Calculations on Cs2GeSe3 [C2/m] with r2SCAN+D3(BJ) yield a calculated largest gap near EF of 2.070 eV and a calculated HOMO-LUMO gap of 2.070 eV.

Calculations on CsInF3 [R-3] with DFT (r2SCAN) yield a cell length a of 6.656 Å and a c of 16.18 Å.

Calculations on Zr4MoW3Si4 [C2/m] with PET-MAD-S 1.6 (machine-learned potential) yield an incompressibility of 176 GPa.

Calculations on Sc4SbTe3 [Cmmm] with DFT (PBEsol) yield an atomic volume of 24.5 Å3/atom.

Calculations on CrFeCo2 [C2/m] with DFT (PBEsol) yield a density of states within about 0.4 eV of the Fermi energy of 1.272 states/eV per atom and an excess enthalpy over a mechanical mixture of Pmma CrCo and Pmma FeCo of -47.97 meV per atom.

Calculations on a substitutional Cd impurity at the Hg site in Mg2HgSe3 [Cc] (substituted fraction x = 1/6) with DFT (r2SCAN) yield a ΔE_sub of -1.06 eV.

With DFT (r2SCAN), we obtain for a substitutional O impurity at the P site (site 5 of 5) in ordered Ga0.4Al0.6P [Cm] (substituted fraction x = 1/15) a calculated largest gap near EF of 0.503 eV and a calculated HOMO-LUMO gap of 0.258 eV.

Calculations on a nanosheet of WMoS3Se [P2/m] (1L) with LAK yield an electron band mass of 0.44 mₑ.

With HISS, we obtain for the (101) surface of Ru4RhAl5 [P4/m] (10.8 Å film) (remark: doubtful: it includes the strain energy of another functional's geometry) a surface energy per unit area of 2.90 J/m^2.

With DFT (r2SCAN), we obtain for gold(III) phosphate [C2/c] an electron band mass of 6.98 mₑ.

With DFT (r2SCAN), we obtain for a (110) surface slab of Ca5Zn4Ge (film thickness ~10 Å, plane indexed on the ordered lattice, Li replacing the outermost Ca atoms) a workfunction of 3.23 eV.

With hybrid DFT (HSE06), we obtain for the Sc2Fe3Si(10-10) surface [P63/mmc] (8.5 Å thick film) a calculated band-gap energy of 0.00 eV.

With DFT (r2SCAN), we obtain for a (100) film of IrSn4 (about 13 Å thick) (remark: doubtful) a density of states within about 0.2 eV of the Fermi energy of 0.495 states/eV per atom.

With r2SCAN+rVV10, we obtain for neutral antisite Mo on the Ni sublattice in MoNi3 [Pm-3n] (Ni-rich environment, 32 atoms per supercell) (remark: doubtful) a formation energy E_f of 1.54 eV.

Calculations on a substitutional Y impurity at the Sc site (next to 2 Hf and 10 Sc) in Sc7Hf2 [P-31m] (with 14.3% yttrium) with DFT (PBEsol) yield a density of states within about 0.4 eV of the Fermi energy of 1.506 states/eV per atom.

With PET-OMat-S (machine-learned potential), we obtain for Cd2ZnHg3S5Te [P1] an atomic volume of 26.9 Å3/atom.